Computed values

We ran LAK on r2SCAN geometries on an O atom (bonded to 1 In, 2 Ga and 1 Zn at 1.86 to 2.22 Å) in a-InGaZnO4 (quenched, defect-free, sample ID 3) (remark: such values missed their lab check; a learned potential made the glass) and found that its quadrupole coupling C_Q of ¹⁷O is 1.74 MHz.